Calculated properties

amorphous HfO$_{2}$ with 6.7 F atoms/nm², C atom (bonded to 3 F and C; one of 2 alike) of intact adsorbed hexafluoroacetylacetone (enol), coverage = 0.84/nm2 | PBEsol ΔSCF on r2SCAN+rVV10 geometries (remark: not checked against measurements; one small patch, and a learned potential made the glass; the surface is metastable, as it has a lower form; a bond of the surface opens) | core-level C 1s binding-energy shift (relative to C bonded to 3 F and C in gaseous Hhfac, a mean over 2 such atoms): -1.37 eV
interstitial H near the interface of SiO2 on relaxed Si0.25Ge0.75(001), 0.4 Å into the Si$_{0.25}$Ge$_{0.75}$ from interface 1, 2 Si neighbours at charge +1, 1 Si at charge -1 | HSE (remark: one site in one model) | net spin moment (charge state 0): 1 μB | length of the H atom's shortest bond, to Si (charge state 0): 1.492 Å | intrinsic atomic orbital (IAO) charge of the H atom (charge state 0): -0.19 e | largest Hirshfeld spin of one atom, on Si (charge state 0): 0.44 μB
carbon on the oxygen site near the interface of a-SiO$_{2}$ on a-InGaZnO$_{4}$, at a depth of 1.2 Å in amorphous SiO$_{2}$ from interface 1 | HSE (remark: one site in one model; one charge is only metastable; a nearby site is lower; a lower state of another sort isn't counted; includes a wider rearrangement of the stack; an unsure charge correction; this method missed its lab check) | transition level above valence band of amorphous InGaZnO4 (+4/+3): 4.00 eV
gaseous GeCl(OH)3, name: chlorotrihydroxygermane | G0W0@ωB97X-D3(BJ)//ωB97X-D3(BJ) | binding energy of occupied level 7 (counted from the highest, with levels of like energy grouped): 17.7 eV | binding energy of occupied level 8 (counted from the highest, with levels of like energy grouped): 20.0 eV
IrAl (space group Pm$\bar{3}$m, no. 221), W at the Ir position | optB86b-vdW on r2SCAN geometries (remark: not checked against measurements; may not be converged with the cell's size) | solution energy (against bulk W and bulk Ir): 1.94 eV
amorphous HfO2 on amorphous InGaZnO4, O atom (bonded to 3 Hf at 2.09 to 2.22 Å and 1 Zn at 2.17 Å; 1.5 Å into the amorphous HfO2 from the interface) in a stack | PBEsol ΔSCF on HSE06 geometries (remark: atoms' shifts narrowly missed their lab check; one small model of the interface) | core-level O 1s binding-energy shift (relative to the mean line inside the amorphous HfO2): 0.37 eV | initial-state part of the O 1s shift (relative to the mean line inside the amorphous HfO2): 0.41 eV | final-state (screening) part of the O 1s shift (relative to the mean line inside the amorphous HfO2): -0.04 eV
amorphous InGaZnO4 (cooled at 270 K/ps), O atom (neighbours Ga at 1.84 Å (which has 4 O), Ga at 1.91 Å (5 O), Zn at 2.02 Å (5 O)), defect-free, quenched sample 5, 1 eV broadening, energy scale calibrated to ZnO's measured peak | r2SCAN with half a core hole (remark: not checked against measurements; a learned potential made the glass) | peak cross-section of the O K-edge absorption (1st of 3 peaks): 1.03 Mb | peak cross-section of the O K-edge absorption (2nd of 3 peaks): 0.87 Mb | peak cross-section of the O K-edge absorption (3rd of 3 peaks): 0.65 Mb
dangling bond of N3≡Ga• type near the GaN(1$\bar{1}$00)/SiO$_{2}$ interface, 0.7 Å into the GaN from interface 2, total charge 0, reaction: Ga• + HF → Ga-F + H | HISS (remark: one path at one site in one model; an end point may not be fully relaxed; not checked against measurements) | energy of the initial state relative to the neutral dangling bond alone and HF in the gas: 0.02 eV | energy of the final state relative to the neutral dangling bond alone and HF in the gas: 0.74 eV | reaction energy from separated reactants to separated products: 0.62 eV
SiMe3Cl adsorbed on GaAs(100)-(2×2), ending in As dimers with one H each, molecularly adsorbed at 0.78 per nm² | HSE06-D3//r2SCAN+rVV10 (remark: not checked against measurements) | adsorption energy (negative if bound): -0.63 eV
surface reaction RuF₅(ads) + Zn(ads) → RuF₄(ads) + ZnF(ads) on Ru(0001) bearing 15.7 preadsorbed Zn per nm², 1.02 nm² cell | r2SCAN+rVV10//rev-vdW-DF2 (remark: the same calculation in rev-vdW-DF2 missed its lab check on clean surfaces' barriers; an adsorbed state may be short-lived; it may split as it lands; the barrier may be too low, as DFT didn't follow the whole path; no saddle, as the path falls straight to the products; the top lies below the separated reactants or products) | energy of the proposed path's top above the separately adsorbed reactants: -0.16 eV
Si2N2O, recoiling Si atom, sinoite structure, axes c < b < a, bonded to 3 N and 1 O, 200-atom cell at 0 K, kicked along [0.4 -1 0.14], 32° from pointing at a bonded neighbour, on a line that passes 0.5 Å from the Si atom 3.0 Å ahead, one trajectory after a recoil of 56.3 eV | PBEsol on r2SCAN geometries (remark: not checked against measurements) | potential energy over the perfect crystal's (at the trajectory's highest frame): 40.62 eV
the aqueous cleavage of the Si-O bond of Si(OSiH3)(OH)2-OH (a cluster model of SiO2) by HF2⁻ with NH4⁺, 3 further explicit waters, etchant at 1 mol/L, its parts already together, associative path | PBE0-D3(BJ)/SMD//B3LYP-D4 (remark: this method missed its lab check) | Gibbs energy of the product complex relative to the separated reactants (25 °C): 3.8 kJ/mol
IrCl(CO)$_{3}$* → Ir(CO)$_{3}$* + Cl* on Ir(111) precovered with 15.5 Zn/nm², slab cell with a surface area of 1.03 nm² | harmonic transition-state theory on optB88-vdW//rev-vdW-DF2 (remark: the same calculation in rev-vdW-DF2 missed its lab check on clean surfaces' barriers; it may split as it lands; DFT didn't follow the whole path; may be too fast, as any rise to the separated fragments isn't counted) | log10 of the forward rate constant in s⁻¹ (200 °C): 10.7 | log10 of the forward rate constant in s⁻¹ (300 °C): 11.1 | log10 of the forward rate constant in s⁻¹ (400 °C): 11.3
the reaction Rh(acac)3* → Rh(CH3C(O)CHC(CH2)O)(acac)2* + H* on Rh(111) precovered with 23.5 B per nm², 1.57 nm² cell, acac: acetylacetonate | harmonic transition-state theory on optB88-vdW//rev-vdW-DF2 (remark: the same calculation in rev-vdW-DF2 missed its lab check on clean surfaces' barriers; the surface itself rearranges; the layer rearranges into a lower form than its reference; the layer has a lower arrangement that the search missed; the search may have missed a lower arrangement of the layer) | log10 of the backward rate constant in s⁻¹ (300 °C, per site at unit coverages): -17.8
beta-gallium(III) oxide, Cl at the O position complexed with Zn at the Ga position, charge 0, on the O site with 3 Ga at 1.84 to 1.94 Å and the Ga site with 4 O at 1.84 to 1.87 Å, atom: Zn with 3 O at 1.86 to 1.89 Å and 1 Cl at 2.35 Å, part of the defect | HSE06 ΔSCF on r2SCAN geometries (remark: such values missed their lab check, which had only other elements) | core-level Zn 2p binding-energy shift (relative to Zn on Ga's site at charge -1): 0.99 eV
zinc-blende gallium(III) phosphide (space group F$\bar{4}$3m, no. 216), Ru at the Ga position, defect charge +1, concentration 1e20 cm⁻³, carrier-phonon scattering not included | HSE06 (partly with r2SCAN force constants) + T-matrix and Boltzmann transport (remark: the same calculation in r2SCAN missed its lab check on dopants that give free carriers; from a small supercell, whose images affect the defect strongly) | lattice thermal conductivity at 300 K (with only the defect's mass change): 81.2 W/(m K)
rock salt GaN with Mg on 4.17% of the cation sites and Sn on 4.17% of the cation sites, stress-free, one quasi-random Ga44Mg2Sn2N48 cell | r²SCAN (remark: not checked against measurements) | lattice constant a: 4.241 Å
a-SiO_x with x = 1.5 (simulation cell: Si$_{44}$O$_{66}$), one He atom, at one cell's bottleneck, in a ring of 7 Si and 5 O atoms, centred 2.28 Å from the nearest atom of the undisturbed glass, closest contact He to O 2.38 Å | r2SCAN+rVV10 (remark: the glass is a bond-switching model) | length of the hop over the barrier: 4.9 Å | largest net move of an atom of the glass in the hop over the barrier: 0.0 Å | barrier of that single hop from its shallower side (at coarser settings): 0.20 eV | barrier of that single hop from its deeper side (at coarser settings): 0.21 eV
aqueous cleavage of the In-O bond of In(OH)$_{2}$(H$_{2}$O)-OSn(OH)$_{3}$ (a cluster model of an oxide of In, Ga, Zn or Sn, such as IGZO or ITO) by HF, 1 M etchant, 3 more waters treated explicitly, bond from the metal to the incoming group forms first | ωB97M-V/C-PCM//B3LYP-D4 (remark: this method missed its lab check; a structure keeps a stray imaginary mode; includes the metal's uptake of water; the metal may hold too few waters; forms with a further bridge, which can be much lower, were left out) | Gibbs energy of the product complex relative to the separated reactants (25 °C): -104.5 kJ/mol
amorphous MgSiO$_{3}$ network, one H2O molecule, at one cell's bottleneck, in a ring of 1 Mg, 5 Si and 6 O atoms, centred 1.23 Å from the nearest atom of the undisturbed glass, closest contact H to O 1.51 Å, at the transition state | r2SCAN+rVV10 (remark: a learned potential made the glass; bonds of the glass change; for the intact gas, which may also react with the glass; one of the path's saddles is unconfirmed, so the barrier may be too low; a lower path may be missing) | harmonic wavenumber of the guest with the glass held still (7th highest mode): 470 cm-1 | harmonic wavenumber of the guest with the glass held still (8th highest mode): 460 cm-1
gaseous CrS, name: chromium monosulfide | binary-encounter-Bethe (BEB) theory on G0W0 levels//ωB97X-D3(BJ) (remark: not checked against measurements; spin-contaminated) | total electron-impact ionization cross section at 8 eV: 0.0397 Å² | total electron-impact ionization cross section at 10 eV: 0.667 Å² | total electron-impact ionization cross section at 12 eV: 1.91 Å² | total electron-impact ionization cross section at 15 eV: 3.52 Å² | total electron-impact ionization cross section at 20 eV: 5.45 Å² | total electron-impact ionization cross section at 30 eV: 7.75 Å²
magnesia (space group Fm$\bar{3}$m, no. 225), Zn at the Mg position, N↑ − N↓ equivalent to 1 μB at q = +1 and 0 μB at q = 0 | HSE06 + one-dimensional multiphonon theory (remark: from an extrapolated curve; such values missed their lab check badly, and real capture can be far faster) | direct multiphonon capture cross-section at 300 K (hole capture at charge 0): 7.3e-19 cm² | direct multiphonon capture cross-section at 150 K (hole capture at charge 0): 3.3e-19 cm² | direct multiphonon capture cross-section at 450 K (hole capture at charge 0): 1.7e-18 cm² | direct multiphonon capture coefficient at 300 K (hole capture at charge 0): 5.7e-12 cm³/s | activation energy of the capture cross-section near 300 K (hole capture at charge 0): 0.05 eV
CH$_{3}$CHNCH$_{3}$/NiAl(100) (Al-terminated) | rev-vdW-DF2 | shortest bond from adsorbate C to surface Al: 2.09 Å | shortest bond from adsorbate N to surface Al: 1.98 Å | C-C bond length within the adsorbate: 1.52 Å | longest C-N bond length within the adsorbate: 1.52 Å
gaseous NiOF, name: fluorooxonickel | binary-encounter-Bethe (BEB) theory on G0W0 levels//ωB97X-D3(BJ) (remark: not checked against measurements) | total electron-impact ionization cross section at 15 eV: 0.330 Å² | total electron-impact ionization cross section at 20 eV: 1.41 Å² | total electron-impact ionization cross section at 30 eV: 3.08 Å² | total electron-impact ionization cross section at 50 eV: 4.88 Å² | total electron-impact ionization cross section at 70 eV: 5.66 Å² | total electron-impact ionization cross section at 100 eV: 6.08 Å²